Computed values

## Ti2Pt (I4/mmm), (100) surface, 6.3 Å film
MS-PBEl results
density of states within about 0.2 eV of the Fermi level: 0.930 states/eV per atom

## MnP-type iridium monosilicide (Pnma), (1 1 0) slab, film 8.4 angstroms in thickness
DFT (LDA) results
density of states within about 0.2 eV of the Fermi level: 0.468 states/eV per atom

## K2PdNiH6 (P-3m1)
GAM results
density of states within about 0.2 eV of the Fermi level: 0.100 states/eV per atom

## MgSc₃Fe₂ (P4/mmm), (1 1 0) slab, film 11.0 angstroms in thickness
hybrid DFT (HSE06) results
density of states within about 0.2 eV of the Fermi level: 0.379 states/eV per atom
spin polarisation near the Fermi level: 51.94 %
largest spin moment on one atom: 3.128 μB

## FeCo₃Ni₈ (P3̄1m), (101̄0) slab, film 3.7 angstroms in thickness
HSEsol results
remark: doubtful: the cells may be in different spin or electronic states, so their differences needn't come from the stated change
density of states within about 0.2 eV of the Fermi level: 0.220 states/eV per atom
spin polarisation near the Fermi level: 9.59 %
largest spin moment on one atom: 3.325 μB

## Cu3Au-type Mn₃Sb, (1 1 1) slab, film 6.5 angstroms in thickness
DFT-PBEsol results
density of states within about 0.2 eV of the Fermi level: 1.225 states/eV per atom
spin polarisation near the Fermi level: -9.93 %
largest spin moment on one atom: 2.023 μB

## Sr2Pt3Zn6, (10-10) film, about 13 Å thick (on the ordered crystal's own axes), with Pd for the outermost Pt
DFT (r2SCAN) results
density of states within about 0.2 eV of the Fermi level: 0.411 states/eV per atom

## La₃ZnAl₃Si₂ (P6̄2m), (101̄0) slab, film 18.7 angstroms in thickness
DFT (LDA) results
density of states within about 0.2 eV of the Fermi level: 0.382 states/eV per atom

## Y₃PTe₂ (P3̄m1), (101̄0) slab, film 7.1 angstroms in thickness
hybrid DFT (HSE06) results
density of states within about 0.2 eV of the Fermi level: 0.507 states/eV per atom

## Ag4Zn5Al (P4/mmm), (110) surface, 7.9 Å film
HISS results
density of states within about 0.2 eV of the Fermi level: 0.251 states/eV per atom

## HfTaSi (P4/nmm), (1 0 0) slab, film 5.7 angstroms in thickness
HISS results
density of states within about 0.2 eV of the Fermi level: 0.606 states/eV per atom

## Ta₄Nb (I4/m), (0 0 1) slab, film 9.8 angstroms in thickness
DFT (r2SCAN) results
density of states within about 0.2 eV of the Fermi level: 0.775 states/eV per atom